Calculated properties

Q: What does r²SCAN give for Al2InSc2N5 [Immm, orthorhombic] (-3% axial strain in the [100] direction)?
A: The calculated bandgap is 1.61 eV.

Q: What does r²SCAN give for AlB2-type YB2 [P6/mmm] (+1% biaxial strain in the (0001) plane)?
A: The N(E) within ~0.2 eV of EF is 0.280 states/eV per atom, the mean carrier speed at the Fermi energy is 6.509 10⁵ m/s, the energy relative to the unstrained structure is 2.840 meV atom⁻¹ and the mean in-plane stress σ∥ (positive = tensile) is 3.842 GPa.

Task: estimate the LAK result for CuMgP [Pnma, orthorhombic] (applied [100]–[001] shear of +3%).
Answer: calculated minimum vertical band gap 1.131 eV

Task: estimate the SevenNet-0 (machine-learned potential) result for FeGa2Te4 [P-42m] (remark: not the ground state).
Answer: ΔEf -0.23 eV atom⁻¹

Task: estimate the HSE06 result for Ta2LiKO6 [R3, rhombohedral].
Answer: calculated bandgap 4.35 eV

Q: What does PBE give for tetragonal barium titanate (-0.8% axial strain in the [001] direction)?
A: The strain averaged over the two transverse directions is 0.170 %.

Task: estimate the Stillinger-Weber (force field) result for CdZnSeTe [R3m] (-1.2% biaxial strain in the (10-10) plane).
Answer: lowest optical phonon frequency at Γ (imaginary shown as negative) 68.78 1/cm

Q: What does LDA give for SnCdS2 [R3m, rhombohedral] (+1.5% axial strain in the [1-100] direction)?
A: The mean atomic volume is 25.4 Å3/atom.

Task: estimate the PBEsol result for NaCsO8I2 [R-3m, rhombohedral].
Answer: G_VRH 6.22 GPa, E_VRH 16.31 GPa, C11 26.91 GPa, C12 8.93 GPa and C13 6.12 GPa

Task: estimate the HSE06@PBE result for SnSi2O6 [C222, orthorhombic] (+3% (100) biaxial strain, out-of-plane dimension fixed).
Answer: calculated bandgap 4.61 eV

Q: What does LDA give for GaAlSb2 [P-4m2]?
A: The lowest optical phonon frequency at Γ (imaginary shown as negative) is 57.68 1/cm.

Q: What does PBE give for A15 Mo3Ge?
A: The mean atomic volume is 15.3 Å3/atom.

Task: estimate the TPSS result for polar orthorhombic hafnium oxide [Pca21, orthorhombic].
Answer: calculated bandgap 4.61 eV
Experimentally, HfO2 (monoclinic, P21/c) has a band gap of 5.7 eV.

Task: estimate the PET-OMat-S (machine-learned potential) result for Fe2PtNi5 [P4/mmm].
Answer: G_VRH 93.93 GPa, E_VRH 225.2 GPa, C11 203.9 GPa, C12 83.13 GPa, C13 86.92 GPa and C33 198.6 GPa

Q: What does PBE+U give for MnLu3O6 [Cmc21, orthorhombic]?
A: The mean atomic volume is 12.5 Å3/atom.

Task: estimate the PBEsol result for ZrV4N5 [Immm].
Answer: ΔEf -1.28 eV atom⁻¹